Ag2Al (P4/nmm), Pt substituting for Ag (next to 12 Ag), 1 in 16 by r2SCAN+SOC (remark: doubtful: it includes the strain energy of another functional's geometry) → substitutional energy -0.12 eV
Mg4 Zn3 (P6/mmm), Ag atom occupying a Mg lattice site (AgMg) (14-fold site), 1 in every 24 substituted by GGA-PBEsol → substitutional energy -0.23 eV
Ga13 Mg3 (Amm2), Zn atom occupying a Ga lattice site (ZnGa) (site 3 of 7), 1 in every 26 substituted by MACE-MPA-0 (machine-learned potential) → substitutional energy 0.09 eV
Al7 As3 P4 (R3), Ge atom occupying a P lattice site (GeP) (site 2 of 2), 1 in every 12 substituted by PET-OMat-S (machine-learned potential) → substitutional energy 2.04 eV
Mg1 Ni1 Si1 (P4/nmm), Cu atom occupying a Ni lattice site (CuNi), 1 in every 8 substituted by MS-PBEl (remark: doubtful: it includes the strain energy of another functional's geometry) → substitutional energy 0.71 eV
Rb2LiInF6 (Fm-3m, cubic), K replacing Rb, 1 in 8 by HSE06 hybrid DFT (remark: doubtful: it includes the strain energy of another functional's geometry) → substitutional energy -0.05 eV
Sc3In3AlN7 (R3m), Hf substituting for Sc (site 1 of 3), 1 in 9 by vdW-DF3-opt2 (remark: doubtful: it includes the strain energy of another functional's geometry) → substitutional energy 0.30 eV
chalcopyrite ZnSnP$_{2}$, As atom occupying a Zn lattice site (AsZn), 1 in every 8 substituted by HSE06 hybrid DFT (remark: doubtful: it includes the strain energy of another functional's geometry) → substitutional energy 3.55 eV